DFT results

| compound | space group | case | functional | calculated E$_{gap}$ [eV] |
|---|---|---|---|---|
| MgTi$_{2}$Pt$_{2}$ | Immm | on the lattice of MgSc2Pt2 | HSE | 0.00 |